crystal & space group & system & measured & theory & remark & CBM depth below vacuum [eV] \\
\hline
SrIn2SnO6 & - & (11-20) film, about 11 Å thick (on the ordered crystal's own axes), with S for the outermost O & - & HSE06 & - & 4.4 \\
YbOBr & P4/nmm & sheet, 3 layers & - & r2SCAN+D3(BJ) & 4f levels left out & 2.5 \\
Sb$_{2}$Se$_{3}$ (diantimony triselenide) & P2$_{1}$/m, monoclinic & (010) slab, 8.0 Å thick layer & Sb2Se3 (Pnma): electron affinity = 4.15 eV & HSE06 & - & 3.7 \\
Ag2BeI4 & I-42m, No. 121 & (101) slab, 16.7 Å thin film & - & SCAN+rVV10 & - & 3.3 \\